We ran PET-OMat-S (machine-learned potential) on Sb4As2Te3S (space group Cm) (remark: doubtful: it includes the strain energy of another functional's geometry) and found that its energy relative to the composition-weighted average of Sb2AsS2 and Sb2AsTe2 in their C2/m forms is 8.722 meV/atom.